Simulation summary

A nearest-neighbor Ca<sub>Al</sub>–Mg<sub>Al</sub> pair in wurtzite AlN (#186) (charge 0, spin 1, about Cs symmetry, nucleus: N with 4 Al at 1.86 to 1.90 Å, 2.79 Å from the atom with the most spin, mean of 2 alike) was studied in DD-PBE0 on HSE06 geometries (remark: the ground state is unsure; the sign means little, as η is near 1), where its ¹⁴N nuclear quadrupole coupling constant equals -0.18 MHz.